DFT results

According to ωB97M-V with measured sublimation enthalpies, the reaction Cu(P(CH3)3)(acac)(g) + 7/2 O3(g) → Cu(s) + CH3C(O)CHCO(g) + P(CH3)3(g) + CO2(g) + 7/2 O2(g) + 3/2 H2O(g) (acac: acetylacetonate) (remark: this method missed its lab check) has a reaction enthalpy ΔH at T = 298 K of -12.81 eV.